Computed values

1. Ga3AlB2N6 in Cm: rSCAN calculated E$_g$ 3.23 eV
2. CsRbTeI$_6$ in No. 216, uniaxial strain ε = +1.5% along [001]: hybrid DFT (HSE06) calculated E$_g$ 1.78 eV
3. Na2LaYO4 in C2/m, -3% uniaxial strain along [100], other dimensions held: HSE06@PBE calculated E$_g$ 5.68 eV
4. Hf2TiSe6 in P-3m1, on the lattice of Hf2ZrSe6: DFT-LDA calculated E$_g$ 0.00 eV